| compound | case | functional | H kinetic energy perpendicular to the surface at 2.26 fs [eV] | H kinetic energy perpendicular to the surface at 5.41 fs [eV] | H kinetic energy perpendicular to the surface at 10.36 fs [eV] | H kinetic energy perpendicular to the surface at 17.68 fs [eV] |
|---|---|---|---|---|---|---|
| initially bare Ge(100), with buckled dimers (p(2×2)), then modified (added HCl: 4.7 per nm²) | recoil ejection of H from the surface, kick along the outward normal to the H atom, which has 1 H-Ge bond to the surface and lies 0.50 Å below the highest atom, 1.28 nm² cell at 0 K, one trajectory after a recoil of 3.377 eV | r2SCAN molecular dynamics | 2.22 | 0.89 | 0.37 | 0.18 |